Computed values

The reaction O-H* + HfI4 → O-HfI3* + HI on SiOCH model surface of methylated a-SiO<sub>2</sub> (2.8 Si-CH<sub>3</sub>/nm², 1.4 OH/nm²) (1.45 nm² surface unit cell) was studied in r²SCAN+rVV10 (remark: this method missed its lab check on barriers; one patch of a glass that a learned potential made; the slab may have a lower form), where its E<sub>a</sub> from the adsorbed state equals 0.55 eV and its energy of the transition state with respect to the separated reactants equals -0.37 eV.

Within HSE06-D3(BJ)//r²SCAN+rVV10, the reaction CHO2* + H* → H2 + CO2* at a full inhibitor layer of HCOOH (bound by HCOOH + NH2* → CHO2* + NH3; 4.3 per nm²) on amorphous Si3N4 with 4.3 NH2 and 4.3 NH per nm² (1.16 nm² cell) (remark: r2SCAN+rVV10 missed its lab check on layers' densities and losses; its edge-sharing tetrahedra may be unusually reactive; one patch of a glass that a learned potential made; the slab has a lower form) is found to have an activation energy E<sub>a</sub> of 3.80 eV and an energy change of reaction, with the gaseous product released from the surface of 2.07 eV.

Within optB88-vdW//r²SCAN+rVV10, the reaction BuNH2 → C4H10N* + H* (by N-H scission; BuNH2 = butylamine) on amorphous Al2O3 with 7.2 OH per nm² (1.11 nm² cell) (remark: r2SCAN+rVV10 missed its lab check on barriers; one patch of a glass that a learned potential made; the slab has a lower form) is found to have an E<sub>a</sub> from the adsorbed state of 1.32 eV and an energy of the transition state with respect to the separated reactants of -0.46 eV.

Within r²SCAN+rVV10, the reaction O-H* + CoCp(CO)2 → O-Co(CO)2* + CpH (CoCp(CO)2 = dicarbonyl(cyclopentadienyl)cobalt) on Cu<sub>2</sub>O(100) model of the Cu native oxide, with 5.6 bridging OH sites per nm² (1.43 nm² surface unit cell) (remark: this method missed its lab check on barriers; its electronic state is in doubt) is found to have an E<sub>a</sub> from the adsorbed state of 1.53 eV and an energy of the transition state with respect to the separated reactants of 0.74 eV.